crystal  case  theory  energy relative to the unstrained cell [meV/atom]  uniaxial stress, positive in tension [GPa]
alpha-LiMgP  under uniaxial strain of +0.5% in the [110] direction  r2SCAN meta-GGA  0.152  0.554